When I atom elimination from CrO2I2 upon gas-phase electron capture to leave the CrO2I⁻ anion is calculated with ωB97M-V//ωB97X-D3(BJ) (remark: not checked against measurements; unsure, as CCSD(T) disagrees; the double hybrid and the other functionals disagree), the thermodynamic threshold (T = 0 K) is -2.34 eV. When a shorted capacitor of wurtzite ZnO (0001) between O-ended RuO2(101) electrodes (8 cation planes thick, rutile RuO2 strained to fit the film, abrupt single-domain model) is calculated with r2SCAN+rVV10 (remark: this method missed its lab check; carriers spilled into the film in r2SCAN+rVV10, so barriers and fields reflect a pinned band edge, not the interface; includes any change in the interface's bonding), the change in electron barrier height on polarisation reversal (pointing away from the electrode minus towards it) is 1.31 eV, the electron barrier change ΔΦ_n upon switching, scaled to the thick-film limit (polarization away from the electrode minus toward it) is 1.44 eV and the effective screening length of the electrodes is 0.075 Å. When CH3NHC adsorbed on Si-terminated MnP-type RhSi(011) (axes b < a < c) is calculated with optB88-vdW//rev-vdW-DF2 (remark: the same calculation in rev-vdW-DF2 missed its lab check), the formation energy (gas-phase references: CH4, NH3, H2) is 2.56 eV. We ran RPBE//r2SCAN+rVV10 on the etch step (*N)2(*NH)Si(NH2) + HF(g) → (*N)2SiF(NH2)···*NH2 (HF adding across the Si-N back bond (to *NH)) on β-Si3N4(0001) terminated with 6.0 NH2/nm² and 6.0 NH/nm² (1.50 nm² cell) (remark: r2SCAN+rVV10 missed its lab check on barriers; a higher saddle may lie on the way; the saddle covers only part of the step) and found that its forward activation barrier starting from the adsorbed reactant is 1.68 eV, its E_TS − E_separated reactants is 1.19 eV and its backward reaction barrier is 0.32 eV. We ran r2SCAN+rVV10 on Al0.67Sc0.33N (wurtzite), B content 8.33% of cation sites ((0001) film at +1% biaxial strain, one quasi-random Al28Sc16B4N48 cell) and found that its mean in-plane Born effective charge of Al (plane normal to c) is 2.65 e, its mean Z*_33 of Al (3 ∥ c) is 2.79 e, its mean in-plane Born effective charge of Sc (plane normal to c) is 3.10 e, its mean Z*_33 of Sc (3 ∥ c) is 3.41 e, its mean in-plane Born effective charge of B (plane normal to c) is 2.37 e and its mean Z*_33 of B (3 ∥ c) is 2.48 e. When the reaction Ru(cymene)(chd)* → Ru(cyclo[CH2CHCHCHCHCH])(cymene)* + H* on Ru(0001) (chd: 1,3-cyclohexadiene, cymene: p-cymene) is calculated with rev-vdW-DF2 (remark: this method missed its lab check), the energy barrier for the surface reaction from the adsorbed initial state is 0.79 eV and the TS energy vs. gas-phase reactant is -1.05 eV. We ran one-shot HSE06 on r2SCAN+rVV10 orbitals and geometries on a free-standing GeO2(001) thin film (rutile, P42/mnm, 10 cation layers) (bare) (remark: this method missed its lab check; the k-mesh can miss a band edge) and found that its average bulk-referenced IP of the two surfaces is 8.02 eV. When a Zn atom (bonded to 4 O at 1.93 to 2.11 Å) (the higher in coupling of 2 such) in In-Ga-Zn oxide (amorphous, 1:1:2 metal atomic ratio) (defect-free, quenched sample 2) is calculated with r2SCAN with semicore states (remark: such values missed their lab check; a learned potential made the glass; the sign means little, as η is near 1), the ⁶⁷Zn quadrupolar coupling constant C_Q is 20.1 MHz. When the gas-phase reaction BiMe2(tBu) → BiMe2 + tBu is calculated with r2SCAN-D4//PBE0-D3(BJ) (remark: not checked against measurements), the bond dissociation enthalpy at 298 K is 155.8 kJ mol⁻¹. When the gas-phase abstraction WCl6 + SiCl3 → WCl5 + SiCl4 is calculated with ωB97M-V//ωB97X-D3(BJ) (remark: this method missed its lab check on transition metals' reaction enthalpies; strong spin-orbit coupling is left out), the reaction enthalpy ΔH_r (298 K) is -273.2 kJ mol⁻¹, the free enthalpy of reaction Δ_rG at 100 °C and 1 bar is -274.2 kJ mol⁻¹, the free enthalpy of reaction Δ_rG at 200 °C and 1 bar is -274.3 kJ mol⁻¹, the free enthalpy of reaction Δ_rG at 300 °C and 1 bar is -274.4 kJ mol⁻¹ and the free enthalpy of reaction Δ_rG at 400 °C and 1 bar is -274.4 kJ mol⁻¹. We ran r2SCAN on HSE06 geometries on a carbon vacancy defect adjacent to germanium on the silicon site in 4H-SiC (4H polytype, charge +1, spin 1/2, on the hexagonal site of Si and the quasi-cubic site of C, about Cs symmetry, nucleus: Ge with 3 C at 1.95 to 2.01 Å, part of the defect, 3.12 Å from the atom with the most spin) and found that its ⁷³Ge NQCC (eQV_zz/h) is -40.7 MHz and its net spin within the atom's Voronoi cell is 0.141 electrons. We ran r2SCAN+rVV10 on the removal of one surface atom as SiH2(g) on H-terminated Si(111) (one H per top Si atom) with 6.9 H per nm² additionally adsorbed (1.15 nm² cell) (remark: not checked against measurements; a rebuilt layer, which a real surface needn't reach; an upper bound) and found that its removal energy at the easiest site found, with any ligands taken from the surface is 2.61 eV. When TiF2(a) → TiF(a) + F(a) on Ti5Si3(0001)-Si/Ti is calculated with rev-vdW-DF2 (remark: this method missed its lab check; the program warned about an electronic state), the energy barrier for the surface reaction from the adsorbed initial state is 0.70 eV. We ran r2SCAN+rVV10 on one Ar atom on free-standing graphene with a divacancy whose 4 rim atoms are replaced by O (remark: r2SCAN+rVV10 missed its lab check on the few such cases measured) and found that its energy of the penetration transition state with respect to the free gas is 5.73 eV, its physisorption energy (negative if bound) is -0.124 eV and its permeation barrier height E(TS) − E(physisorbed) is 5.85 eV. We ran GGA-PBEsol on Ir-site Mn impurity at the edge dislocation (b = 1/2⟨110⟩) in Ir (Fm-3m) (Burgers vector 1/2⟨110⟩, line along ⟨112⟩, glide plane (111), one defect per 9.4 Å of line) (remark: the same calculation in r2SCAN missed its lab check in other metals) and found that its dislocation binding energy E_b (E_b > 0 means attraction) is 0.35 eV. We ran r²SCAN on an O atom (bonded to 2 Ga and 1 Zn; to 3 Ga and 1 Zn without the defect; 2.65 Å from the defect) at an O vacancy (charge 0; the missing O was bonded to 1 In, 2 Ga and 1 Zn; nearest metals Ga at 1.6 Å, In at 1.7 Å, Ga at 2.1 Å, Zn at 2.5 Å and Zn at 3.6 Å) in In-Ga-Zn oxide (amorphous, 1:2:1 metal atomic ratio) (remark: such values missed their lab check; a learned potential made the glass) and found that its ¹⁷O quadrupolar coupling constant C_Q is -5.40 MHz and its quadrupole asymmetry parameter η is 0.64. When an O atom (bonded to 3 In; to 4 In without the defect; 3.75 Å from the defect) at an O vacancy (charge +2; the missing O was bonded to 3 In and 1 Zn; nearest metals Zn at 2.5 Å, In at 2.6 Å, In at 2.7 Å, In at 2.7 Å and In at 3.0 Å) in amorphous In-Zn oxide (In:Zn = 5:1) is calculated with r²SCAN (remark: such values missed their lab check; a learned potential made the glass), the ¹⁷O quadrupolar coupling constant C_Q is 4.33 MHz and the quadrupole asymmetry parameter η is 0.28. We ran harmonic transition-state theory on rev-vdW-DF2 on Al(N(CH3)3)* → Al* + N(CH3)3* on the Co(0001) surface (remark: this method missed its lab check on barriers) and found that its log10 of the forward rate constant in s⁻¹ at 200 °C is 4.1, its log10 of the forward rate constant in s⁻¹ at 300 °C is 5.7, its log10 of the forward rate constant in s⁻¹ at 400 °C is 6.9 and its 300 °C reverse rate constant per site at unit coverages, log10(k/s⁻¹) is 9.0. We ran rev-vdW-DF2//r2SCAN+rVV10 on the reaction Ti(tfac)* + Htfac(g) → Ti(tfac)2* + H* (on O) (tfac = trifluoroacetylacetonate) at a top Ti atom (originally bonded to 5 O) on bare rutile TiO2(110) (1.15 nm² cell) (remark: not checked against measurements; a state may be metastable; sensitive to the slab's thickness) and found that its reaction energy of the ligand uptake step is -0.35 eV. We ran harmonic transition-state theory on r2SCAN+rVV10//rev-vdW-DF2 on the dissociation step *CHCCCHCHC → *CCHCHC + *CHC on the (211) facet of Rh (remark: the same calculation in rev-vdW-DF2 missed its lab check on barriers; the slab's lower magnetic state isn't used) and found that its log10 of the forward rate constant in s⁻¹ at 200 °C is 2.8, its log10 of the forward rate constant in s⁻¹ at 300 °C is 4.7, its log10 of the forward rate constant in s⁻¹ at 400 °C is 6.0 and its 300 °C reverse rate constant per site at unit coverages, log10(k/s⁻¹) is -3.1. We ran r2SCAN with a full core hole on an O atom (neighbours Ga at 1.83 Å (which has 4 O), Ga at 1.87 Å (4 O), In at 2.09 Å (5 O)) in a-InGaO (In:Ga = 1:1) (defect-free, quenched sample 3, 1 eV broadening, energy scale calibrated to ZnO's measured peak) (remark: such values missed their lab check; a learned potential made the glass) and found that its E_onset (O K-edge, σ = 0.25 Mb) is 532.74 eV, its center of mass of the O K-edge XAS spectrum between 528 and 548 eV is 538.63 eV, its energy of the 1st of 3 peaks in the oxygen K-edge X-ray absorption spectrum is 535.1 eV, its O K-edge NEXAFS peak energy (2nd peak out of 3) is 537.2 eV and its O K-edge photoabsorption peak location (no. 3 of 3) is 546.7 eV. When Ge-site-doped SiGe (F-43m) with 7.3×10²⁰ P atoms per cm³ (3.12% of that sublattice) (ordered alloy, periodic array of neutral dopants, at the undoped r2SCAN lattice, no spin-orbit coupling) is calculated with TASK on r2SCAN geometries (remark: the same calculation in HSE06 missed its lab check), the E_F − E_V is 1.300 eV, the optical (conductivity) effective mass of electrons is 0.371 m_e and the unscreened plasma energy ħω_p is 1.65 eV. We ran HSE06 on r2SCAN+rVV10 geometries on the 180-degree domain wall lying in (010) in ferroelectric Pca21 HfO2 (with the tetragonal pattern reversed and the polar layers in register, which is locally Pbca, strained across the polar axis by 0% along a and +3% along b) (remark: not checked against measurements) and found that its calculated bandgap energy (of a single domain, on the supercell's k-mesh) is 6.04 eV, its calculated bandgap energy (with the walls, on the supercell's k-mesh) is 5.91 eV, its ΔE_VBM relative to a single domain is -0.01 eV and its ΔE_CBM (vs. single domain) is -0.14 eV. When SbHF → SbF + H (gas phase) is calculated with PBE0-D3(BJ)//ωB97X-D3(BJ) (remark: not checked against measurements), the bond dissociation energy D_0 is 2.49 eV.